Calculated properties

Within PBEsol, TlTaF6 (R-3m) is found to have a θD from the mean sound velocity of 136.6 K.
the (11-20) Sc2AsSe surface (R-3m, No. 166) (slab thickness = 7.6 Å) was studied in HSE06, where its workfunction equals 3.40 eV.
BaMg2LaCo (P4/mmm, No. 123) was studied in vdW-DF-cx, where its mean density of states in a window of roughly ±0.4 eV centred on EF equals 0.754 states/eV per atom.
Within PBEsol+SOC, the (1 1 0) TiVCoAl surface (F-43m, No. 216) (slab thickness = 4.2 Å) is found to have a highest spin moment of any atom of 2.134 μB and a largest single-atom μ_orb (magnitude) of 0.030 μB.
Within HSE06, a two-dimensional crystal of scandium bromide (ScBr3) is found to have a calculated largest energy gap near the Fermi level of 4.510 eV and a calculated HOMO-LUMO energy gap ΔEHL of 4.510 eV.
A Hg substitutional on In (Hg_In) (site 2 of 3) in In3Al5P6As2 (Pm, No. 6) (1 out of 6) was studied in PBEsol (remark: doubtful), where its cell spin magnetic moment equals 0.191 μB and its highest spin moment of any atom equals 0.034 μB.
Ta5Mo4Ni (P4/mmm, No. 123) was studied in SevenNet-0 (machine-learned potential), where its G_VRH equals 35.05 GPa, its VRH-averaged elastic modulus E equals 100.0 GPa, its elastic stiffness constant C11 equals 281.5 GPa, its elastic stiffness constant C12 equals 200.2 GPa, its elastic stiffness constant C13 equals 201.3 GPa and its elastic stiffness constant C33 equals 279.5 GPa.
A neutral As antisite on the Cu site (As_Cu) in BaCuAsS4 (I-4, No. 82) (28-atom supercell, referenced to the pure elements) was studied in r²SCAN+D3(BJ)-ATM, where its energy of formation equals 0.70 eV.
A Se substitutional on Si (Se_Si) in orthorhombic silicon disulfide (1 out of 12) was studied in r²SCANh, where its calculated largest energy gap near the Fermi level equals 2.860 eV and its calculated HOMO-LUMO energy gap ΔEHL equals 2.860 eV.
Within LDA, Al4N3P (Pm, No. 6) is found to have a calculated largest energy gap near the Fermi level of 0.524 eV and a calculated HOMO-LUMO energy gap ΔEHL of 0.524 eV.
the (1 1 0) MgPd2Cu surface (Fm-3m, No. 225) (slab thickness = 10.7 Å) was studied in HSE06 (remark: doubtful), where its mean density of states in a window of roughly ±0.2 eV centred on EF equals 0.187 states/eV per atom.
Within r2SCAN, a Mn substitutional on Cu (Mn_Cu) (site 1 of 2) in ZrCu6Ga6 (Immm, No. 71) (16.7% Mn-doped) is found to have a mean density of states in a window of roughly ±0.4 eV centred on EF of 0.329 states/eV per atom, a spin polarization near the Fermi level of -18.62 %, a cell spin magnetic moment of 3.677 μB and a highest spin moment of any atom of 3.548 μB.